Calculated properties

Ca4CdCuO6 in C2/m
functional: MACE-MPA-0 (machine-learned potential)
shear modulus (Hill average): 43.16 GPa
Young's modulus (Hill average): 112.7 GPa
highest zone-centre vibration of the computed cell: 681.5 cm⁻¹
Poisson's ratio (Hill average): 0.306
longitudinal speed of sound in a polycrystal: 5.967 km/s
transverse speed of sound in a polycrystal: 3.157 km/s